short-circuited TiN(111)/Al₀.₆₇Sc₀.₃₃N(0001)/TiN(111) capacitor with a wurtzite film and Ti-terminated electrodes, 8 cation planes thick, ordered alloy with zigzag chains of the rarer cation, rock-salt TiN strained to fit the film, abrupt single-domain model, polarized from bottom to top, with one N moved from the film's outermost layer into the electrode at the bottom interface, one per 55 Å², neutral cell, planes counted from the interface that the polarization points away from by r2SCAN+rVV10 (remark: not checked against measurements; the electrode is strained by up to 5.6%) => cation–anion polar displacement along the film normal in cation plane 1 0.65 angstrom, cation–anion polar displacement along the film normal in cation plane 2 0.54 angstrom, cation–anion polar displacement along the film normal in cation plane 3 0.53 angstrom, cation–anion polar displacement along the film normal in cation plane 4 0.54 angstrom, cation–anion polar displacement along the film normal in cation plane 5 0.54 angstrom, cation–anion polar displacement along the film normal in cation plane 6 0.54 angstrom